r2SCAN+rVV10 gives initially bare Mo(110), after adsorbing 1.2 S per nm² (0.84 nm² cell) (remark: from a provisional projection) a mean S-Mo ICOHP (added S bonded to 4 Mo) of -2.54 eV and a mean S-Mo bond order ICOBI (added S bonded to 4 Mo) of 0.43.